First-principles data

CrF2 (R-3, no. 148) / r2SCAN+U+rVV10 / density: 3.51 g/cm³ / energy above competing phases: 68 meV/atom [experiment: CrF2 (P21/c): density = 3.79 g/cm³ (298 K)]
BaAg2SnS4 (I222, no. 23), element: Ba / PBEsol, harmonic / lowest optical phonon at Γ (negative if imaginary) by PBEsol: 43 cm⁻¹ / highest phonon at Γ without the LO shift by PBEsol: 341 cm⁻¹ / lowest phonon among the waves that double the cell (negative if imaginary) by PBEsol: 33 cm⁻¹ / top of the phonon spectrum by PBEsol: 345 cm⁻¹ / mean phonon frequency by PBEsol: 155 cm⁻¹ / ratio of the lowest phonon gap's upper edge to its lower (1 if there is no gap) by PBEsol: 1.17